DFT results

Task: estimate the r2SCAN+rVV10 result for monoclinic C10H10N2O3 (P21, no. 4).
Answer: electron DOS effective mass 7.7 m0, effective density of states in the conduction band at 300 K 5.3e+20 per cm³, splitting between the lowest and second-lowest conduction bands 0.00 eV, hole effective mass 3.2 m0, mdh* 6.9 m0 and valence band effective density of states Nv at 300 K 4.6e+20 per cm³

Task: estimate the HSE06 result for monoclinic LiPr(SO4)2 (P21/c, no. 14) (remark: 4f levels left out).
Answer: calculated minimum direct energy gap 7.22 eV